DFT results

Within rSCAN, GaB2NSb2 [P3m1] is found to have a formation energy from the elements of 0.15 eV/atom.
Within MACE-MPA-0 (machine-learned potential), Mg7Se6Te [R3m, no. 160] is found to have a formation energy from the elements of -1.20 eV/atom.
Within DFT-HSE06, MgZnS2 [Pmc21, no. 26] (remark: doubtful: it includes the strain energy of another functional's geometry) is found to have a formation energy from the elements of -1.24 eV/atom.
Within WC, Y2ScAu3O6 [C2/m, no. 12] (remark: doubtful: it includes the strain energy of another functional's geometry) is found to have a formation energy from the elements of -2.25 eV/atom.
Within DFT (LDA), CaCdO2 [Pnma, no. 62] (remark: doubtful: it includes the strain energy of another functional's geometry) is found to have a formation energy from the elements of -2.21 eV/atom.
TiNbCN [I-4m2, no. 119] was studied in SCAN, where its formation energy from the elements equals -1.18 eV/atom.
Rh5Sb3 [Cmmm, no. 65] was studied in DFT-r2SCAN, where its formation energy from the elements equals -0.24 eV/atom.
Within OFR2, TaAs2 [P6222, no. 180] is found to have a formation energy from the elements of -0.10 eV/atom.
Within DFT-HSE06, NaAlO2 [I-42d, no. 122] is found to have a formation energy from the elements of -2.70 eV/atom. As measured, NaAlO2 (Pna21) has a formation enthalpy of -1135.1 kJ/mol (298 K).
Sr2ZrAlO6 [Fm-3m, no. 225] was studied in DFT-r2SCAN, where its formation energy from the elements equals -3.21 eV/atom.
MgSr2Zn [Fm-3m] was studied in MS0, where its formation energy from the elements equals -0.04 eV/atom.
Ti3MoCuNi [I4/mmm, no. 139] was studied in PET-OMat-S (machine-learned potential), where its formation energy from the elements equals -0.21 eV/atom.
Within DFT-HSE06, Sc2RuPd [Fm-3m, no. 225] (remark: doubtful: it includes the strain energy of another functional's geometry) is found to have a formation energy from the elements of -0.95 eV/atom.
Within DFT (LDA), KTaN2 [I-42d, no. 122] (remark: doubtful: it includes the strain energy of another functional's geometry) is found to have a formation energy from the elements of -1.14 eV/atom.
orthorhombic SiS2 was studied in rev-vdW-DF2, where its formation energy from the elements equals -0.74 eV/atom. Experimentally, it has a formation enthalpy of -250.6 kJ/mol (298 K).
Within PET-MAD-S 1.6 (machine-learned potential), Ga3Al3P4As2 [Pmm2, no. 25] is found to have a formation energy from the elements of -0.59 eV/atom.